{"compound": "interstitial C near SiO2 on the (0001)/(000-1) faces of 4H-SiC, model 3", "system": "4.8 Å from interface 1 on the amorphous SiO2 side, Si face (0001) of 4H-SiC, q = +2: 1 O + 1 Si bonds, q = -2: 1 O + 2 Si bonds", "method": "TASK", "remark": "one site in one model; includes a wider rearrangement of the stack; the defect moves or rebonds away from this site; not converged with the cell's size; its depth differs with its charge; the same calculation in HSE06 missed its lab check", "effective correlation energy U (charge -1) [eV]": -0.08}
{"compound": "α-cristobalite SiO2(101) with 4.9 single silanols per nm²", "system": "band of the rock of CH3 bonded to In (mixed with the motion of the slab's own bonds; 3 modes per cell) at the reacting site after the step O-SiMe3* + InMe3 → O-InMe2* + SiMe4 (earlier: SiMe3(NMe2) binds at O-H and loses NMe2 as HNMe2), 1.6 nm² cell", "method": "r2SCAN+rVV10", "remark": "such values missed their lab check in r2SCAN+rVV10; the product may have lower forms; less sure, as it couples to atoms that were held", "harmonic wavenumber of the band's lowest mode [cm-1]": 717, "harmonic wavenumber of the band's highest mode [cm-1]": 751, "harmonic wavenumber (as seen by a field normal to the surface) [cm-1]": 746, "harmonic wavenumber (as seen by a field parallel to the surface) [cm-1]": 731}
{"compound": "short-circuited Mo(110)/Pca2_1-Hf0.5Zr0.5O2(001)/Mo(110) heterostructure", "system": "8 cation planes thick, ordered alloy, bcc Mo strained to fit the film, abrupt single-domain model, polarization counted from cubic fluorite, with 1/2 H added for each outermost cation at its top interface, at the bottom electrode", "method": "PBEsol with a finer k-mesh on r2SCAN+rVV10 geometries", "remark": "the same calculation in r2SCAN+rVV10 missed its lab check; includes any change in the interface's bonding", "change in the electron barrier on polarization switching (pointing away from the electrode minus toward it) [eV]": 0.12}
{"compound": "aqueous conversion of [Ge(H2PO4)(OH)(H2O)] (trigonal pyramidal, singlet, ligand bound by 1 phosphoryl O, protonated at phosphoryl O ×2) to [Ge(H2PO4)(OH)(H2O)2] (seesaw, singlet, ligand bound by 1 phosphoryl O, protonated at phosphoryl O ×2)", "system": "balanced by liquid water; ligand, in any protonation state: phosphate", "method": "LC-ωPBE-D3(BJ)/SMD//B3LYP-D4 with no outer waters", "remark": "not checked against measurements", "standard Gibbs energy change at 25 °C [kJ/mol]": 18.8}
{"compound": "Mn3 cluster on Ag(111)", "system": "lowest-energy non-flat-lying structure", "method": "r2SCAN+rVV10", "shortest Mn-Mn distance within the cluster [Å]": 2.66, "shortest distance to a surface Ag atom [Å]": 2.68, "net Bader charge on the cluster [e]": 0.99, "net Hirshfeld spin moment on the cluster [μB]": 4.8, "adhesion energy against the free cluster frozen in this shape (positive if bound) [eV]": 3.95}
{"compound": "MgO", "space_group": "Fm-3m", "system": "Li on Mg's site next to Ti on Mg's site, in its lowest form at each charge", "method": "DD-r2SCAN", "remark": "not checked against measurements", "lowest principal value of the elastic dipole (positive if it expands the crystal) (charge +1, Fermi level at the valence band top) [eV]": -0.8, "middle principal value of the elastic dipole (positive if it expands the crystal) (charge +1, Fermi level at the valence band top) [eV]": 0.0, "highest principal value of the elastic dipole (positive if it expands the crystal) (charge +1, Fermi level at the valence band top) [eV]": 0.6}
{"compound": "amorphous oxide with a metal composition of In:Ga:Zn = 1:4:1", "system": "O atom (neighbours Zn at 1.93 Å (which has 5 O), Zn at 1.95 Å (4 O), Ga at 2.05 Å (5 O), In at 2.47 Å (4 O); 3.47 Å from the defect) at an O vacancy (charge 0; the missing O was bonded to 1 In, 1 Ga and 1 Zn; nearest metals Ga at 1.5 Å, In at 1.8 Å, Zn at 2.5 Å, Ga at 3.3 Å and Ga at 3.5 Å), broadening of 1 eV, energy axis shifted so the ZnO peak matches experiment", "method": "r2SCAN with a full core hole", "remark": "not checked against measurements; a learned potential made the glass", "peak cross-section of the O K-edge absorption (1st of 3 peaks) [Mb]": 1.06, "peak cross-section of the O K-edge absorption (2nd of 3 peaks) [Mb]": 0.82, "peak cross-section of the O K-edge absorption (3rd of 3 peaks) [Mb]": 0.42}
{"compound": "O vacancy near the interface of Al2O3/SiO2 on the (001) surface of Si", "system": "depth 1.4 Å in a-SiO2 from interface 4, the lower face of Si(001), with 2 Si nearest neighbours", "method": "DFT-HSE06", "remark": "one site in one model; a metastable level; includes a wider rearrangement of the stack; this method missed its lab check", "transition level above valence band of Si (+2/+1) [eV]": 0.24, "transition level below conduction band of Si (+2/+1) [eV]": 0.89, "transition level above valence band of amorphous Al2O3 (+2/+1) [eV]": 3.40, "transition level below conduction band of amorphous Al2O3 (+2/+1) [eV]": 2.03, "transition level above valence band of amorphous SiO2 (+2/+1) [eV]": 3.89, "transition level below conduction band of amorphous SiO2 (+2/+1) [eV]": 3.58}
{"compound": "hydroxylated hexagonal La2O3(0001), with 10.0 OH per nm²", "system": "reaction OH* + AcOH → OAc* + H2O (surface group's replacement), 1.20 nm² cell", "method": "ωB97M-V//r2SCAN+rVV10", "remark": "not checked against measurements; the product isn't quite the equation's", "reaction energy (from the separated reactants to the separated products) [eV]": -0.86, "reaction energy (from the separated reactants to the adsorbed products, before desorption) [eV]": -1.16, "desorption energy of the gaseous product [eV]": 0.30}
{"compound": "F on O's site in amorphous In-Ga-Zn oxide (In:Ga:Zn = 10:1:1)", "system": "at an O site originally bonded to In at 2.15 Å, In at 2.15 Å, In at 2.21 Å, In at 2.21 Å", "method": "HSE06 (relaxed in HSE06)", "remark": "a learned potential made the glass; not checked against measurements; one site in one model", "Fermi level, counted upwards from the conduction band minimum, at which the ion takes two electrons and parts into a neutral O vacancy and a distant ion (charge +1) [eV]": 0.75}
{"compound": "polar Pca2_1 HfO2(001) slab between the Ti faces of two TiN(111) electrodes shorted together", "system": "8 cation planes thick, rock-salt TiN strained to fit the film, abrupt single-domain model, polarization counted from cubic fluorite, with 1 O removed for each outermost cation at its top interface", "method": "RPBE on r2SCAN+rVV10 geometries", "remark": "not checked against measurements; electrons in the film probably pin an interface's barrier; such voltages were far off in lab checks, mostly with the wrong sign", "built-in voltage (top electron barrier minus bottom, at zero displacement field) [V]": -0.34}
{"compound": "bixbyite Y2O3", "system": "Cu substituting for Y, charge -1, spin 1/2, on the Y site with 6 O at a mean 2.28 Å, about C1 symmetry, nucleus: Cu with 4 O at 1.96 to 2.13 Å, part of the defect and with the most spin", "method": "PBEsol on HSE06 geometries", "net spin on the atom (in its Voronoi cell) [electrons]": 0.572}
{"compound": "pre-reactive complex for the protonolysis reaction AlH(CH3)2 + CH3CH2OH → AlH(CH3CH2O)(CH3) + CH4 in the gas phase", "system": "spin singlet", "method": "r2SCAN-D4//ωB97X-D3(BJ)", "remark": "not checked against measurements", "enthalpy at 298 K relative to the separated reactants [kJ/mol]": -88.5}
{"compound": "gaseous In(iPr)2", "system": "name: diisopropylindium", "method": "binary-encounter-Bethe (BEB) theory on G0W0 levels//ωB97X-D3(BJ)", "remark": "not checked against measurements", "electron-impact ionization rate coefficient (Maxwellian electrons, kT = 2 eV) [m³/s]": 1.4e-15, "electron-impact ionization rate coefficient (Maxwellian electrons, kT = 3 eV) [m³/s]": 7.6e-15, "electron-impact ionization rate coefficient (Maxwellian electrons, kT = 5 eV) [m³/s]": 3.9e-14, "electron-impact ionization rate coefficient (Maxwellian electrons, kT = 10 eV) [m³/s]": 1.8e-13}
{"compound": "tetragonal P42/nmc HfO2 with Al and Mo substituting 6.25% and 3.12% of the cations, respectively", "system": "zero stress, one Hf29Al2MoO64 special quasirandom structure (SQS)", "method": "DFT-PBEsol", "remark": "not checked against measurements; the tetragonal cell is distorted, and is tetragonal only on average", "mean optical permittivity": 5.08}
{"compound": "amorphous GaZnO_x (Ga/Zn = 1/5)", "system": "O atom (neighbours Zn at 1.92 Å (which has 4 O), Zn at 1.97 Å (4 O), Ga at 1.99 Å (5 O), Zn at 2.08 Å (4 O)), quenched structure 1, no defects, broadening of 1 eV, energy axis shifted so the ZnO peak matches experiment", "method": "r2SCAN with half a core hole", "remark": "not checked against measurements; a learned potential made the glass", "peak cross-section of the O K-edge absorption (1st of 5 peaks) [Mb]": 0.93, "peak cross-section of the O K-edge absorption (2nd of 5 peaks) [Mb]": 1.04, "peak cross-section of the O K-edge absorption (3rd of 5 peaks) [Mb]": 0.90, "peak cross-section of the O K-edge absorption (4th of 5 peaks) [Mb]": 0.90, "peak cross-section of the O K-edge absorption (5th of 5 peaks) [Mb]": 0.46}